At the r²SCAN with HSE06 band edges level, antisite As on the B sublattice (As_B) in alpha-quartz-type BAsO4 (under the most favorable growth conditions for the defect) (remark: further charges may be stable) shows a formation energy with Fermi level at valence band top (charge +2) of -3.60 eV, a formation energy with Fermi level at valence band top (charge +1) of -0.70 eV and a formation energy with Fermi level at valence band top (charge 0) of 2.17 eV.
According to r²SCAN with HSE06 band edges, Ge on Y's site in Y4GeO8 (Pnma) (site 8d at 0.1 0.01 0.53, in the growth that favours it most) has a formation energy with Fermi level at valence band top (charge +1) of -1.23 eV, a formation energy with Fermi level at valence band top (charge 0) of 1.96 eV and a formation energy with Fermi level at valence band top (charge -1) of 4.79 eV.
At the HSE06 hybrid DFT level, the Be–H complex (Be_Al–H_i) in zinc-blende AlAs (remark: Be_Al–H_i(-2) is lower with its parts further apart) shows a metastable transition level above valence band (-1/-2) of 0.84 eV and a metastable transition level below conduction band (-1/-2) of 1.25 eV.
According to r2SCAN meta-GGA, the (01-12) surface plane of SnVO2 (R-3m, rhombohedral) (outermost layer O, subsurface SnV) has a work function of 3.79 eV.